Simulation summary

methylated amorphous SiO₂ as a model for SiOCH, with 2.8 Si–CH₃ nm⁻² and 1.4 OH nm⁻², TiI4 adsorbed on a full inhibitor layer of (dimethylamino)trimethylsilane (bound by SiMe3(NMe2) + H* → SiC3H9* + C2H7N; 0.7 per nm²), 1.45 nm² surface unit cell; r²SCAN+rVV10 (remark: one patch of a glass that a learned potential made; the slab may have a lower form); shortest distance from the molecule's I to the surface's Si: 3.98 Å; height of the precursor's Ti above the undisturbed layer's top heavy atom: -0.3 Å; net Bader charge of the adsorbed molecule: 0.06 e